| compound | space group | case | functional | remark | result |
|---|---|---|---|---|---|
| rhombohedral ScFeO$_3$ | R32, #155 | neutral O monovacancy (next to 2 Fe), simulation box of 40 atoms | r²SCAN | - | net μ$_{spin}$ per cell 0.000 μB; largest local spin magnetic moment μ$_{spin}$ 3.772 μB |
| BaIr2P2 | I4/mmm | - | rSCAN | - | average DOS within approximately ±0.2 eV of the Fermi level 0.478 states/eV per atom |
| trigonal AlIn$_2$Sb$_2$As | P3m1, #156 | neutral antisite In on the Sb sublattice (next to 3 Al and 1 In), 24-atom supercell, referenced to the pure elements | LDA | doubtful: it includes the strain energy of another functional's geometry | formation enthalpy 1.71 eV |
| tetragonal LaSi$_2$NbO$_8$ | I$\bar{4}$m2, #119 | - | r²SCAN | - | hole effective mass m$_h$* harmonically averaged over directions 1.297 m₀; Hill shear modulus 67.54 GPa; Young's modulus (Voigt–Reuss–Hill average) 180.9 GPa; elastic constant C$_{11}$ 338.3 GPa; elastic constant C$_{12}$ 51.64 GPa; elastic constant C$_{13}$ 126.0 GPa |